Simulation summary

Calculations on the gas-phase dissociative electron attachment e⁻ + SrMe2 → SrMe + CH3⁻ with ωB97M-V//ωB97X-D3(BJ) (remark: not checked against measurements) yield an E_th (thermochemical, 0 K) of 2.05 eV.
Calculations on AlH(MeCp) adsorbed on Al/Sc-terminated Al3Sc(111) with RPBE//rev-vdW-DF2 (remark: the same calculation in rev-vdW-DF2 missed its lab check) yield a ΔE_f (vs. Al(s), CH4(g), H2(g)) of 6.62 eV.
With B3LYP-D4/C-PCM, we obtain for the transition state in the aqueous cleavage of the Si-Si bond of SiH2(SiH3)-SiH3 (a cluster model of silicon) by H3PO4 (3 further explicit waters, etchant at 1 mol/L, direct path with no adduct; at this point: Si-O forms, Si-Si breaks and 2 H transfers) a Si–Si(leaving group) distance of 3.370 angstrom, a magnitude of the imaginary frequency ν‡ of 212 1/cm, a Si···O distance for the bond being formed of 1.732 angstrom and an angle between the incoming and leaving groups at the reaction center of 178 deg.
Calculations on the gas-phase dissociative electron attachment e⁻ + Ta(NtBu)(NMe2)2 → Ta(NMe2)2⁻ + NtBu with B2GP-PLYP-D3(BJ)//ωB97X-D3(BJ) (remark: not checked against measurements; spin-contaminated) yield an E_th (thermochemical, 0 K) of 6.21 eV.
With RPBE//rev-vdW-DF2, we obtain for dissociation of cyclo[CH2CH2CH2CH2CH]* into cyclo[CH2CH2CH2CHCH]* and H* on the Al-terminated (001) slab of θ-CuAl2 an intrinsic activation energy of the surface step, from the adsorbed reactant of 1.10 eV.
Calculations on the initial uptake of tricarbonyl(trimethylenemethane)ruthenium after the inhibitor trimethoxy(propyl)silane (100 Pa; a layer with a one-molecule gap in each cell wherever it stays) on bare ruthenium(0001) versus amorphous HfO2, OH coverage 6.7 nm⁻² (precursor gas at 10 Pa) with transition-state theory on r2SCAN+rVV10 (no better than guessing on published processes) (remark: this method missed its lab check on sticking probabilities; first steps on ideal surfaces, not a film's selectivity; one patch of a glass that a learned potential made; this approach missed its lab check on selectivity; uptake on Ru(0001) may be too high) yield a lg of the substrate-to-substrate uptake rate ratio, Ru(0001) divided by HfO2, T = 150 °C of 14.9.
Calculations on PtBi2 (platinum dibismuthide) (Pbca) (r2SCAN-relaxed structure, a < b < c) with HSE06 + Boltzmann transport with a constant relaxation time (remark: the same calculation in r2SCAN missed its lab check on Hall coefficients for a constant mean free path; without dispersion, so weakly bound layers or chains may lie too far apart) yield a low-field ordinary Hall constant at 295 K for a field applied along the a direction (positive if hole-like) of -11.7 ×10⁻¹⁰ m³/C, an ordinary Hall effect (OHE) coefficient in a weak b-axis magnetic field at 295 K (negative for electrons) of -18.3 ×10⁻¹⁰ m³/C, an initial slope dρ_H/dB of the ordinary Hall resistivity at 295 K for B ∥ c (negative if electron-like) of -12.1 ×10⁻¹⁰ m³/C and an ordinary Hall coefficient R_0 in the weak-field limit at 295 K, averaged over directions (negative for electron-like carriers) of -14.0 ×10⁻¹⁰ m³/C.
With r2SCAN+rVV10, we obtain for the reaction Si-O + HBr → Si-Br + H-O of one molecule with one Si-O bond in PSG with a cation fraction P/(P + Si) of 1/9 (model Si32P4O74) (before reaction, molecule adjacent to a single bond of length 1.63 Å selected for low TS energy, target Si bound to 4 O, departing O bound to 2 Si with a bond angle of 127°) (remark: the glass is a bond-switching model) a Si(attacked)–O(leaving) distance of 1.63 angstrom, a Si–Br distance (attacked atom to the molecule's Br) of 4.02 angstrom, a distance between the attacking molecule's bromine and the transferring hydrogen of 1.43 angstrom and an internuclear distance r from the migrating H to the leaving-group O of 2.33 angstrom.
Calculations on the antiphase boundary on (0 0 1) with displacement vector 1/2[1 0 0] in fluorite AuAl2 with PBEsol + Landauer transport (remark: the same calculation in r2SCAN missed its lab check on pure metals' clean boundaries) yield an area-specific resistance of 0.543 fΩ m², an average electron reflection coefficient of 28.8 % and a conductance per area from the Landauer formula of 0.5298 ×10¹⁵ S/m².
With RPBE//PBE0-D3(BJ), we obtain for the gas-phase reaction CH3F → CH2F + H (remark: not checked against measurements) a ΔH_rxn at 298 K of 394.8 kJ/mol.
With transition-state theory on optB88-vdW//r2SCAN+rVV10, we obtain for the reaction MoCl5 → MoCl4* + Cl* at a full inhibitor layer of methanethiol (bound by MeSH → CH3S* + ½ H2; 6.2 per nm²) on bare (100) face of TiN (10 Pa gas pressure, 1.78 nm² cell) (remark: not checked against measurements; from a constrained structure, not a true saddle; its electronic state is in doubt; the adsorbed precursor is ionized, so this holds only at about one per cell; the rate leaves out the wait in a deeper state, so may be far too fast; the top may be a constrained point on the way into the layer; with estimated vibrations) an Arrhenius activation energy at 400 °C, relative to the adsorbed state of 0.37 eV, a log10 k_fwd (k_fwd in s⁻¹, adsorbed reactant) at 400 °C of 9.4 and a log10 of the forward turnover frequency in s⁻¹ at 400 °C, neglecting the reverse reaction of 4.1.
Calculations on an O atom (bonded to 2 Ga and 2 Zn at 1.89 to 2.09 Å) in amorphous In-Ga-Zn oxide (In:Ga:Zn = 1:1:2) (defect-free, quenched sample 6) with LAK on r2SCAN geometries (remark: such values missed their lab check; a learned potential made the glass) yield a NQCC C_Q for ¹⁷O of 2.10 MHz.
With DFT (r2SCAN), we obtain for an O atom (bonded to 2 In, 1 Ga and 1 Zn; 2.65 Å from the defect) at an O vacancy holding one H (charge -1; as H on metal; the missing O was bonded to 1 In, 1 Ga and 2 Zn; nearest metals Zn at 1.7 Å, Ga at 2.0 Å, Zn at 2.3 Å, In at 2.5 Å and Zn at 3.2 Å) in amorphous InGaZnO4 of low density (4.75 g/cm³) (remark: not checked against measurements; a learned potential made the glass; it may ionize in a larger cell; metals trap two of the electrons, and in HSE06 such forms are almost never as stable as charge +1; without the cell's charged background, about 0.2 eV higher per unit of positive charge; with the core hole its sign may differ) an initial-state O 1s core-level binding energy shift relative to the O average in the defect-free film of -0.33 eV and a change in the atom's initial-state O 1s binding energy on introducing the defect of -0.26 eV.
With HISS, we obtain for W on Hf's site in HfZrO4 (Pc) (net spin 0 μB at charge +2 and 1 μB at charge +1) (remark: such values missed their lab check) a relaxation energy in charge state +2, from the equilibrium geometry of charge state +1 of 1.05 eV, a Huang–Rhys factor in charge state +2, starting from the geometry of charge state +1 of 21, an effective phonon energy ħΩ in charge state +2, along the +2/+1 configuration coordinate of 44 meV, a relaxation energy in charge state +1, from the equilibrium geometry of charge state +2 of 1.06 eV, a Huang–Rhys factor in charge state +1, starting from the geometry of charge state +2 of 22 and an effective phonon energy ħΩ in charge state +1, along the +2/+1 configuration coordinate of 42 meV.
Calculations on the gas-phase reaction TeF2 + NH3 → TeF(NH2) + HF with ωB97M(2)//PBE0-D3(BJ) (remark: not checked against measurements) yield a heat of reaction at 298 K (ΔH, negative if exothermic) of -10.4 kJ/mol.
With DFT (r2SCAN), we obtain for an In atom (bonded to 5 O; 3.85 Å from the defect) at an O vacancy holding one H (charge +1; as H on metal; the missing O was bonded to 1 In, 1 Ga and 1 Zn; nearest metals Ga at 1.8 Å, Zn at 2.0 Å, In at 2.5 Å, Zn at 3.3 Å and In at 3.8 Å) in amorphous In-Ga-Zn oxide (In:Ga:Zn = 5:1:6) (remark: such values missed their lab check, which had only other elements; a learned potential made the glass) a quadrupole coupling constant C_Q of ¹¹⁵In of 322 MHz and an EFG tensor asymmetry of 0.84.